Computed values

Ti4Ge2N7 (R-3m) was studied in r2SCAN+rVV10, where its net magnetic moment μ equals 0.00 μB/atom.
Within r2SCAN+rVV10, BaBi2O6 (P-31m) is found to have a net magnetic moment μ of 0.00 μB/atom.
TaTe (P-6m2) was studied in r²SCAN, where its net magnetic moment μ equals 0.00 μB/atom.
Within r2SCAN+rVV10, BaMn2Te6 (I4/mmm) is found to have a net magnetic moment μ of 0.00 μB/atom.
nickel nitrate (Ni(NO3)2) (P2_1/c) was studied in r2SCAN+U, where its net magnetic moment μ equals 0.00 μB/atom.
Within r2SCAN+rVV10, YPt2CdBi2 (I-42d) is found to have a net magnetic moment μ of 0.00 μB/atom.
Rb2HgSiTe4 (C2) was studied in r2SCAN+rVV10, where its net magnetic moment μ equals 0.00 μB/atom.
Within r²SCAN, MoNF (Pc) is found to have a net magnetic moment μ of 0.00 μB/atom.